Computed values

TaWMo [I4mm] was studied in r²SCAN, where its states at the Fermi level per eV per atom of its element (Ta 5d) equals 0.29, its states at the Fermi level per eV per atom of its element (W 5d) equals 0.26 and its states at the Fermi level per eV per atom of its element (Mo 4d) equals 0.24.
Within r²SCAN, tetragonal BaCoZnGa2 [P4/mmm] is found to have an interband ε2 (0.5 eV) of 12, an interband ε2 (0.75 eV) of 9.8, an interband ε2 (1 eV) of 9.6, an interband ε2 (1.25 eV) of 14, an interband ε2 (1.5 eV) of 17 and an interband ε2 (2 eV) of 25.
Within r²SCAN+rVV10, trigonal CuPd2Te6 [P-31m] is found to have an interband ε2 (3 eV) of 5.1 and an interband ε2 (5 eV) of 4.0.
GaF3 [R-3c] was studied in r²SCAN + SOC, where its valence spin splitting equals 0.00 meV, its valence spin splitting coefficient α equals 0.00 eV Å, its conduction spin splitting equals 0.00 meV and its conduction spin splitting coefficient α equals 0.00 eV Å.
Within r²SCAN, La3SbN2 [Pmmn] is found to have an energy above hull of 13 meV/atom, a cohesive energy of 5.54 eV/atom, a density of 6.37 g/cm³ and a formation energy with spin-orbit coupling of -1.556 eV/atom.
Within r²SCAN, tetragonal GdCuAl3 [I4mm] is found to have a mean Bader charge (Gd) of 1.45 e, a mean Bader charge (Cu) of -2.52 e and a mean Bader charge (Al) of 0.36 e.
tetragonal Y2Pd3ZnGa4 [P-4m2] was studied in r²SCAN, where its states at the Fermi level equals 0.55 per eV per atom.
monoclinic Cs3Au2O4 [C2] was studied in r²SCAN shifted to the HSE06 gap, where its refractive index at long wavelengths equals 1.96, its electronic permittivity equals 3.84, its refractive index at 589 nm equals 2.03, its birefringence at long wavelengths equals 0.278, its birefringence at 589 nm equals 0.343 and its Abbe number equals 16.